First-principles data

formula, system, functional, remark, activation barrier from the adsorbed reactant [eV]
"H atom transfer from adsorbed C2H5 to the Al-terminated Al3Ti(110) surface, leaving C2H4*", -, r2SCAN+rVV10//rev-vdW-DF2, the same calculation in rev-vdW-DF2 missed its lab check, 1.33
reaction Cu(acac)2* → Cu(acac)* + acac* on Al-terminated θ-CuAl2(001) precovered with 3.8 CH3 per nm², "1.83 nm² cell, acac: acetylacetonate", optB88-vdW//rev-vdW-DF2, "the same calculation in rev-vdW-DF2 missed its lab check on clean surfaces' barriers; the surface itself rearranges; it may split as it lands; the barrier may be far too high, as the path may not begin at the reactant's lowest pose; the layer rearranges into a higher form than its reference, and a lower one may exist; the search may have missed a lower arrangement of the layer; an earlier saddle may be higher", 0.46